Compound  Space group  Case  Theory  Remark  Result
(001)-oriented RhPt8Al2 surface  C2/m  t_film = 11.8 Å  HSEsol  doubtful: it includes the strain energy of another functional's geometry  surface energy 2.13 J/m²
Cs2Hg3Ge2S8  P-1  -  TM  doubtful: it includes the strain energy of another functional's geometry  energy of formation -0.63 eV per atom
BeHg3TeS3  Amm2  -  r2SCAN  -  volume 25.0 Å³ per atom
(001)-oriented KFeCl4 surface  P21/c  t_film = 14.6 Å  HSE06  -  largest spin moment on one atom 4.042 μB
TaNb2W8  C2/m  -  HSE06  -  computed band gap 0.00 eV
Hf5CN4  I4/mmm  neutral V(N) (site 1 of 2), supercell size: 50 atoms, reference: pure elements  r2SCAN  doubtful  defect formation energy 3.72 eV
Y2Pt2Sn  P4/mbm  (100) surface, 3.8 Å film  HSE06  doubtful: it includes the strain energy of another functional's geometry  surface energy 1.41 J/m²
Ti2CAs  P63/mmc  Al(As), 12.5% Al doping  r2SCAN  -  density of states within about 0.4 eV of the Fermi level 0.497 states/eV per atom
LuH2O2Cl  Pnma  N(O) (site 1 of 2), substitution level 1/16  r²SCAN+D3(BJ)-ATM  -  net spin moment of the cell 1 μB
CsLiTlBi  R3m  (11-20) surface, 4.9 Å film  PBEsol  -  surface energy 0.30 J/m²
MnPt3Al2  P4/mmm  Ga(Pt) (next to 8 Al and 4 Pt), substitution level 1/12  r2SCAN  -  lattice constant a 2.868 Å; lattice constant c 10.63 Å; mean distance from the doped site to its 12 nearest neighbours 2.765 Å; change in volume per atom 0.662 %
Nb3Zn  Pm-3n  Ga(Zn), substitution level 1/8  r2SCAN  -  substitution energy -0.89 eV
(010)-oriented SrScCuTe3 surface  P21/m  t_film = 8.4 Å  HSE06  -  computed band gap 2.06 eV
LaYSbO4I  I4/mmm  -  HSE06  -  energy of mixing from LaY2O4I and LaSb2O4I in the P4/mmm structure -52.49 meV/atom
Cr4Fe5  I4/mmm  (100) surface, 8.3 Å film  PBEsol  doubtful  surface energy 3.16 J/m²
Ca2BiTaO6  R-3  neutral V(O), supercell size: 30 atoms, reference: pure elements  PBEsol  doubtful: the cells may differ in a second way, such as a distortion that only some of them made, so their differences needn't come from the stated change  defect formation energy 4.27 eV